DFT results

VCrSe4 (space group Imma, no. 74), at a pressure of 0.5 GPa
functional: GGA-PBE
a-axis lattice constant: 6.855 Å
unit cell dimension b: 7.303 Å
length of lattice vector c: 9.960 Å
mass per unit volume: 5.579 g/cm^3
average nearest-neighbor distance ⟨d_NN⟩: 2.497 Å
min. Se–1NN distance: 2.493 Å

SnHfTe2Se2 (space group C2, no. 5), +1.5% uniaxial strain parallel to [100]
functional: GLLB-SC
remark: doubtful
harmonic average of the effective mass of holes over crystal directions: 0.754 mₑ

GaIn4P3Sb2 (space group R3m, no. 160), -4.5% (11-20) biaxial strain
functional: GGA-PBEsol
E(ε) − E(0): 36.99 meV/atom
⟨σ_∥⟩ (tension positive): -4.644 GPa

GaInAl2O6 (space group R3, no. 146), at a pressure of 2 GPa
functional: GGA-PBEsol
remark: doubtful
harmonic average of the effective mass of holes over crystal directions: 1.825 mₑ

VTlCs2F6 (space group Fm-3m, no. 225)
functional: GGA-PBE
remark: doubtful: the average over energy may be far from the value at the Fermi level itself, and can even change the other way
density of electronic states g(E) within roughly 0.2 eV on either side of the Fermi level: 0.765 states/eV per atom

Cu3Au-type AuAg3
functional: revPBE
V/N: 18.3 Å³/atom

NbZr2AlO8 (space group I-4, no. 82), -2% uniaxial strain parallel to [001]
functional: GGA-PBE
calculated minimum direct band gap: 3.017 eV

ZrTi3Nb2N6 (space group P4/mmm)
functional: TPSS
density of electronic states g(E) within roughly 0.4 eV on either side of the Fermi level: 0.438 states/eV per atom

Al5ScN6 (space group C2/m, no. 12), +2% strain along [010], no Poisson relaxation
functional: GGA-PBEsol
softest optical mode frequency at q = 0 (negative if unstable): 237.1 1/cm
mean clamped-ion dielectric constant: 6.156
static refractive index n(0) averaged over directions: 2.481

Nb3WO8 (space group Immm), at 5 GPa
functional: GGA-PBEsol
density of electronic states g(E) within roughly 0.4 eV on either side of the Fermi level: 0.447 states/eV per atom

PtVTe4 (space group P2/m, no. 10), at a pressure of 2 GPa
functional: GGA-PBEsol
density of electronic states g(E) within roughly 0.2 eV on either side of the Fermi level: 0.584 states/eV per atom
spin polarisation in the vicinity of the Fermi level: 45.34 %
highest spin magnetic moment among all atomic sites: 1.476 μB

InCuAu2 (space group P3m1, no. 156)
functional: GGA-PBEsol
mass per unit volume: 13.98 g/cm^3
average nearest-neighbor distance ⟨d_NN⟩: 2.714 Å
a-axis lattice constant: 3.006 Å
length of lattice vector c: 8.684 Å
mean bond length between the Cu site and its 12 nearest neighbours: 2.836 Å

InGaTe2 (space group I4/mcm)
functional: PET-MAD-S 1.6 (machine-learned potential)
ΔE_f: -0.27 eV atom⁻¹

TaGaCa2N4 (space group P4mm, no. 99)
functional: MACE-MPA-0+D3(BJ) (machine-learned potential)
elastic constant C11: 107.5 GPa
elastic constant C12: 151.3 GPa
elastic constant C13: 72.60 GPa
elastic constant C33: 210.5 GPa
elastic constant C44: 38.12 GPa

Mo2W5 (space group I4/mmm, no. 139), +2.4% (001) biaxial strain, out-of-plane dimension fixed
functional: r²SCAN
density of electronic states g(E) within roughly 0.2 eV on either side of the Fermi level: 0.475 states/eV per atom

Ga2Tl2SeTe3 (space group Pma2, no. 28)
functional: PET-OMat-S (machine-learned potential)
V/N: 31.4 Å³/atom